First-principles data

Formula, Symmetry, Case, Theory, Remark, Result
"CH3C(ads) on tetragonal MoSi2(112), Si termination", -, in-plane cell area 1.24 nm², rev-vdW-DF2, the surface itself rearranges; lies above a mixture of thinner and denser layers in rev-vdW-DF2, work function at a coverage of 8.1 per nm² 3.85 eV; mean Bader charge per adsorbate at 8.1 per nm² -1.72 e
NbAs (niobium arsenide), I4_1md, "freestanding (001) thin film (t = 1.77 nm), 12-atomic-layer slab, asymmetrically terminated, topmost layer Nb", DFT (r2SCAN), "this method missed its lab check on elements' work functions; magnetic here, unlike the bulk, perhaps spuriously", (Φ_top + Φ_bottom)/2 4.44 eV